Simulation summary

formula  symmetry  system  functional  energy relative to the R3m structure [meV/atom]
4H-SiC  P63mc  started as P63mc  PET-MAD-S 1.6+D3(BJ) (machine-learned potential)  2.10